Task: estimate the TASK result for the Sn(As)[0] defect in Ta₄SnC₂As (P6̄m2) (32-atom cell).
Answer: electronic DOS in a window of about ±0.4 eV centered on the Fermi energy 0.352 states/eV per atom

Q: What does MS0 give for Ta₄Nb₂C₅ (C2/m)?
A: The electronic DOS in a window of about ±0.4 eV centered on the Fermi energy is 0.327 states/eV per atom.

Q: What does WC give for Mg substituting for Pb in galena (PbS) (Fm-3m) (12.5% Mg)?
A: The computed gap between the highest occupied and lowest unoccupied levels is 0.194 eV.

Q: What does r2SCAN meta-GGA give for PbMn₂Cl₆(112̄0) surface (P3̄1m) (12.9 Å film)?
A: The total magnetic moment per atom is 1.11 μ_B/atom.

Q: What does HSEsol give for Bi substituting for Sb (next to 2 Sb and 4 Sn) in SnSb3 (Pmm2) (1 in 24) (remark: doubtful: the cells may differ in a second way, such as a distortion that only some of them made, so their differences needn't come from the stated change)?
A: The electronic DOS in a window of about ±0.4 eV centered on the Fermi energy is 0.404 states/eV per atom.

Q: What does r2SCAN meta-GGA give for the Cd(Ir) defect in tetragonal VIr (1 in 16)?
A: The electronic DOS in a window of about ±0.4 eV centered on the Fermi energy is 0.883 states/eV per atom.

Q: What does GGA-PBEsol give for a (010) film of NiV2Se4 (about 8 Å thick, with Te for the outermost Se)?
A: The total magnetic moment per atom is 0.17 μ_B/atom.

Task: estimate the r2SCAN+rVV10 result for a nanosheet of Ge₂BiSb₃Te₈ (Pm) (1 layer).
Answer: energy of cleavage 0.31 J/m²

Task: estimate the rVV10 result for a nanosheet of Hf₂TiSe₄Te₂ (Cm) (2 layers).
Answer: electronic DOS in a window of about ±0.2 eV centered on the Fermi energy 0.285 states/eV per atom

Task: estimate the r2SCAN meta-GGA result for Mg₃Hf₂(112̄0) surface (R3̄m) (9.5 Å film).
Answer: electronic DOS in a window of about ±0.2 eV centered on the Fermi energy 0.703 states/eV per atom

Task: estimate the HSE06 hybrid DFT result for Pb₄SSe₃(100) surface (P2₁/m) (8.6 Å film).
Answer: ionization potential 4.93 eV

Q: What does GGA-PBEsol give for CsLaTe₂(112̄0) surface (R3̄m) (9.4 Å film)?
A: The surface energy σ is 0.43 J/m².

Q: What does GGA-PBEsol give for Er substituting for Mo in scheelite-type SrMoO4 (I41/a) (1 in 4)?
A: The computed maximum gap around the Fermi energy is 2.588 eV and the computed gap between the highest occupied and lowest unoccupied levels is 0.141 eV.

Task: estimate the mBEEF result for a (110) film of Y3Zn2Ga (about 8 Å thick, with Sn for the outermost Ga).
Answer: electronic DOS in a window of about ±0.2 eV centered on the Fermi energy 0.753 states/eV per atom

Q: What does HSE06 hybrid DFT give for Fe₂Pt₅Ni₃(110) surface (P4/mmm) (7.6 Å film) (remark: doubtful: it includes the strain energy of another functional's geometry)?
A: The surface energy σ is 1.91 J/m².

Task: estimate the mTASK result for the V(Mn)[0] defect in Mn₂GeI₆ (P3̄1m) (27-atom cell) (remark: not the ground state).
Answer: net μ_spin per cell 23 μ_B and maximum spin magnetic moment on a single atom 4.646 μ_B

Q: What does DFT-LDA give for the Ir(Rh) defect in NbRhPtPd (I4̄m2) (11.1% Ir)?
A: The electronic DOS in a window of about ±0.4 eV centered on the Fermi energy is 0.706 states/eV per atom.

Q: What does r2SCAN meta-GGA give for Pt₂Zn₄AlSi(112̄0) surface (P6̄m2) (6.3 Å film)?
A: The electronic DOS in a window of about ±0.2 eV centered on the Fermi energy is 0.344 states/eV per atom.

Q: What does GGA-PBEsol give for the Moᵢ[0] defect in MoZnInF₆ (P312) (27-atom cell)?
A: The net μ_spin per cell is 13 μ_B.

Q: What does SOGGA give for Hf₆GaP₂ (P6̄2m)?
A: The electronic DOS in a window of about ±0.2 eV centered on the Fermi energy is 0.273 states/eV per atom.

Q: What does BEEF-vdW give for Ba₂AuP(112̄0) surface (R3m) (6.8 Å film) (remark: doubtful: it includes the strain energy of another functional's geometry)?
A: The surface energy σ is 0.58 J/m².

Q: What does r2SCAN meta-GGA give for Rh₆CrReAs₈ (Cm) (remark: doubtful: it includes the strain energy of another functional's geometry)?
A: The ΔE_f is -0.42 eV per atom.

Task: estimate the r2SCAN meta-GGA result for the Liᵢ[0] defect in SnSi₅ (Cmc2₁) (36-atom cell).
Answer: maximum host-atom displacement 0.032 Å

Task: estimate the MS1 result for the Co(Cu) defect in 2H-YCuO₂ (1 in 8).
Answer: net μ_spin per cell 2 μ_B and maximum spin magnetic moment on a single atom 1.875 μ_B